## NaPSeTe (space group R3m, No. 160)
DFT-PBEsol results
ρ: 4.571 g/cm^3
average nearest-neighbour interatomic distance: 2.740 Å
a-axis length: 3.897 Å
unit-cell parameter c: 21.59 Å
average distance from the P site to its 6 nearest neighbors: 2.689 Å

## vanadium hemicarbide (V₂C) (space group P3̄m1, No. 164)
DFT (r2SCAN) results
density of electronic states g(E) within roughly 0.2 eV on either side of the Fermi level: 0.399 states/eV per atom
⟨v_F⟩: 2.172 10⁵ m/s

## ScSbSe2Te (space group R3m)
PET-MAD-S 1.6+D3(BJ) (machine-learned potential) results
remark: without LO-TO splitting
top zone-centre optical mode: 257 1/cm

## SnGe (space group P3m1)
DFT-PBEsol results
formation energy per atom: 0.08 eV per atom

## ScZrVMn (space group Pmmm, No. 47), under +4.5% shear between [100] and [010]
DFT-PBE results
remark: not the ground state
density of electronic states g(E) within roughly 0.2 eV on either side of the Fermi level: 1.248 states/eV per atom
⟨v_F⟩: 2.303 10⁵ m/s
spin polarisation near the Fermi level: -50.65 %
largest local spin magnetic moment μ_spin: 2.698 μB
strain energy per atom: 4.351 meV/atom
stress in shear: 1.829 GPa

## LiO₄I, sheet
DFT-PBEsol results
ionization potential (IP): 8.51 eV

## TaCr₂MoCN₃ (space group P3m1, No. 156)
SevenNet-l3i5 (machine-learned potential) results
wavenumber of the lowest-lying optical phonon at the Brillouin zone centre (negative if imaginary): 36.63 1/cm

## ordered W₀.₂₅Mo₀.₇₅S₂ (space group P6̄m2, No. 187)
DFT (LDA) results
m_h* (harmonic average over directions): 0.779 mₑ

## B₂NAs (space group Cmm2, No. 35), same cell size and shape as B₂NP
vdW-DF2 results
theoretical electronic band gap: 0.22 eV

## In2AuBi (space group F-43m)
DFT-PBE results
formation energy per atom: 0.03 eV per atom

## Heusler Ru₂TiSn
DFT-PBEsol results
compression modulus: 229 GPa

## FeTeSe (space group Pmn2₁, No. 31)
DFT-PBEsol results
compression modulus: 122 GPa